{"compound": "amorphous multicomponent oxide with In, Ga and Zn cations in a mole ratio of 2:3:1", "system": "Ga atom (with a share of the trapped electrons; neighbours O at 1.88, 1.91 and 1.96 Å; nearest metal In at 2.65 Å; 3.05 Å from the defect) at interstitial H (charge -1; as a hydroxyl; nearest metals Ga at 2.4 Å, Zn at 2.6 Å, In at 2.8 Å, Ga at 3.0 Å and Ga at 3.1 Å)", "method": "r²SCAN", "remark": "not checked against measurements; a learned potential made the glass; metals trap two of the electrons, and in HSE06 such forms are almost never as stable as charge +1; includes a lasting rearrangement of the glass; without the cell's charged background, about 0.2 eV higher per unit of positive charge; with the core hole its sign may differ", "Ga 1s BE shift (initial state only) vs. mean Ga BE of the defect-free film [eV]": 0.16, "initial-state ΔBE(Ga 1s) vs. the same atom without the defect [eV]": 0.49}
{"compound": "amorphous In-Ga-O with In:Ga = 1:2", "system": "Ga atom (bonded to 6 O; 3.73 Å from the defect) at an O vacancy holding one H (charge +1; as H on metal; the missing O was bonded to 2 In and 1 Ga; nearest metals Ga at 1.9 Å, In at 2.7 Å, Ga at 3.0 Å, Ga at 3.2 Å and In at 3.2 Å)", "method": "r²SCAN", "remark": "not checked against measurements; a learned potential made the glass; without the cell's charged background, about 0.2 eV higher per unit of positive charge; with the core hole its sign may differ", "Ga 1s BE shift (initial state only) vs. mean Ga BE of the defect-free film [eV]": -0.24, "initial-state ΔBE(Ga 1s) vs. the same atom without the defect [eV]": -0.12}
{"compound": "am-InGaZnO4", "system": "Ga atom (bonded to 4 O; 3.53 Å from the defect) at an O vacancy with one H 2.4 Å away (charge -1; as H on metal; the missing O was bonded to 3 In and 1 Ga; the metals nearest to the vacant site are Ga at 1.4 Å, In at 1.9 Å, In at 2.1 Å, In at 2.5 Å and Ga at 3.4 Å)", "method": "r²SCAN", "remark": "not checked against measurements; a learned potential made the glass; it may ionize in a larger cell; metals trap two of the electrons, and in HSE06 such forms are almost never as stable as charge +1; without the cell's charged background, about 0.2 eV higher per unit of positive charge; with the core hole its sign may differ", "Ga 1s BE shift (initial state only) vs. mean Ga BE of the defect-free film [eV]": 0.05, "initial-state ΔBE(Ga 1s) vs. the same atom without the defect [eV]": 0.01}
{"compound": "amorphous Ga-Zn-O with Ga:Zn = 1:1", "system": "Ga atom (bonded to 4 O; 3.80 Å from the defect) at an O vacancy holding two H (charge 0; as two H on metals; the missing O was bonded to 2 Ga and 1 Zn; nearest metals Ga at 1.8 Å, Ga at 1.9 Å, Zn at 2.4 Å, Zn at 2.6 Å and Ga at 3.4 Å)", "method": "r²SCAN", "remark": "not checked against measurements; a learned potential made the glass; includes a lasting rearrangement of the glass; with the core hole its sign may differ", "Ga 1s BE shift (initial state only) vs. mean Ga BE of the defect-free film [eV]": -0.07, "initial-state ΔBE(Ga 1s) vs. the same atom without the defect [eV]": -0.03}
{"compound": "amorphous Ga-Zn-O with Ga:Zn = 2:1", "system": "Ga atom (bonded to 4 O; 3.88 Å from the defect) at an O vacancy holding two H (charge +2; as one H on metal and a hydroxyl; the missing O was bonded to 2 Ga and 1 Zn; nearest metals Zn at 1.7 Å, Ga at 1.8 Å, Ga at 3.1 Å, Ga at 3.3 Å and Ga at 3.3 Å)", "method": "r²SCAN", "remark": "not checked against measurements; a learned potential made the glass; includes a lasting rearrangement of the glass; without the cell's charged background, about 0.2 eV higher per unit of positive charge; with the core hole its sign may differ", "Ga 1s BE shift (initial state only) vs. mean Ga BE of the defect-free film [eV]": 0.34, "initial-state ΔBE(Ga 1s) vs. the same atom without the defect [eV]": 0.40}
{"compound": "amorphous multicomponent oxide with In, Ga and Zn cations in a mole ratio of 3:2:1", "system": "Ga atom (bonded to 4 O; 3.39 Å from the defect) at an O vacancy holding one H (charge +1; as H on metal; the missing O was bonded to 1 Ga and 3 Zn; nearest metals Ga at 1.8 Å, Zn at 2.1 Å, Zn at 2.4 Å, Zn at 2.5 Å and In at 3.2 Å)", "method": "r²SCAN", "remark": "not checked against measurements; a learned potential made the glass; without the cell's charged background, about 0.2 eV higher per unit of positive charge; with the core hole its sign may differ", "Ga 1s BE shift (initial state only) vs. mean Ga BE of the defect-free film [eV]": -0.18, "initial-state ΔBE(Ga 1s) vs. the same atom without the defect [eV]": 0.10}
{"compound": "amorphous In-Ga-Zn oxide (In:Ga:Zn = 1:1:2)", "system": "Ga atom (bonded to 4 O; 3.29 Å from the defect) at an O vacancy (charge 0; the missing O was bonded to 2 In and 2 Zn; nearest metals Zn at 1.6 Å, In at 1.9 Å, In at 2.4 Å, Zn at 2.6 Å and Ga at 3.3 Å)", "method": "r²SCAN", "remark": "not checked against measurements; a learned potential made the glass; with the core hole its sign may differ", "Ga 1s BE shift (initial state only) vs. mean Ga BE of the defect-free film [eV]": -0.11, "initial-state ΔBE(Ga 1s) vs. the same atom without the defect [eV]": -0.03}
{"compound": "am-Ga2O3", "system": "Ga atom (bonded to 5 O; 3.31 Å from the defect) at an O vacancy (charge +2; the missing O was bonded to 3 Ga; nearest metals Ga at 1.4 Å, Ga at 2.0 Å, Ga at 2.3 Å, Ga at 2.7 Å and Ga at 3.3 Å)", "method": "r²SCAN", "remark": "not checked against measurements; a learned potential made the glass; without the cell's charged background, about 0.2 eV higher per unit of positive charge; with the core hole its sign may differ", "Ga 1s BE shift (initial state only) vs. mean Ga BE of the defect-free film [eV]": -0.16, "initial-state ΔBE(Ga 1s) vs. the same atom without the defect [eV]": -0.32}
{"compound": "amorphous In-Ga-O with In:Ga = 1:5", "system": "Ga atom (bonded to 5 O; 3.68 Å from the defect) at an O vacancy holding one H (charge -1; as H on metal; the missing O was bonded to 1 In and 2 Ga; nearest metals Ga at 1.7 Å, In at 1.9 Å, Ga at 2.1 Å, Ga at 3.1 Å and Ga at 3.6 Å)", "method": "r²SCAN", "remark": "not checked against measurements; a learned potential made the glass; metals trap two of the electrons, and in HSE06 such forms are almost never as stable as charge +1; without the cell's charged background, about 0.2 eV higher per unit of positive charge; with the core hole its sign may differ", "Ga 1s BE shift (initial state only) vs. mean Ga BE of the defect-free film [eV]": 0.01, "initial-state ΔBE(Ga 1s) vs. the same atom without the defect [eV]": -0.04}
{"compound": "amorphous multicomponent oxide with In, Ga and Zn cations in a mole ratio of 5:1:6", "system": "Ga atom (bonded to 4 O; 3.91 Å from the defect) at an O vacancy (charge 0; the missing O was bonded to 2 In and 2 Zn; nearest metals In at 1.8 Å, In at 1.9 Å, Zn at 2.0 Å, Zn at 2.6 Å and Ga at 3.7 Å)", "method": "r²SCAN", "remark": "not checked against measurements; a learned potential made the glass; with the core hole its sign may differ", "Ga 1s BE shift (initial state only) vs. mean Ga BE of the defect-free film [eV]": 0.14, "initial-state ΔBE(Ga 1s) vs. the same atom without the defect [eV]": 0.17}
{"compound": "amorphous multicomponent oxide with In, Ga and Zn cations in a mole ratio of 1:2:1", "system": "Ga atom (bonded to 4 O; 2.29 Å from the defect) at interstitial H (charge +1; as a hydroxyl; nearest metals Ga at 2.3 Å, In at 2.6 Å, Ga at 2.8 Å, Ga at 2.8 Å and Ga at 2.9 Å)", "method": "r²SCAN", "remark": "not checked against measurements; a learned potential made the glass; without the cell's charged background, about 0.2 eV higher per unit of positive charge; with the core hole its sign may differ", "Ga 1s BE shift (initial state only) vs. mean Ga BE of the defect-free film [eV]": 0.46, "initial-state ΔBE(Ga 1s) vs. the same atom without the defect [eV]": 0.52}
{"compound": "amorphous In-Ga-Zn oxide (In:Ga:Zn = 2:1:2)", "system": "Ga atom (bonded to 4 O; 3.86 Å from the defect) at interstitial H (charge +1; as a hydroxyl; nearest metals Zn at 2.5 Å, Zn at 2.5 Å, Ga at 2.5 Å, In at 2.7 Å and In at 3.2 Å)", "method": "r²SCAN", "remark": "not checked against measurements; a learned potential made the glass; without the cell's charged background, about 0.2 eV higher per unit of positive charge; with the core hole its sign may differ", "Ga 1s BE shift (initial state only) vs. mean Ga BE of the defect-free film [eV]": 0.01, "initial-state ΔBE(Ga 1s) vs. the same atom without the defect [eV]": 0.10}
{"compound": "amorphous Ga-Zn-O with Ga:Zn = 5:1", "system": "Ga atom (bonded to 5 O; 3.51 Å from the defect) at interstitial H (charge -1; as H on metal; nearest metals Ga at 1.5 Å, Zn at 2.0 Å, Ga at 3.0 Å, Ga at 3.3 Å and Ga at 3.3 Å)", "method": "r²SCAN", "remark": "not checked against measurements; a learned potential made the glass; usually not the lowest form at this charge; includes a lasting rearrangement of the glass; without the cell's charged background, about 0.2 eV higher per unit of positive charge; with the core hole its sign may differ", "Ga 1s BE shift (initial state only) vs. mean Ga BE of the defect-free film [eV]": 0.30, "initial-state ΔBE(Ga 1s) vs. the same atom without the defect [eV]": 0.01}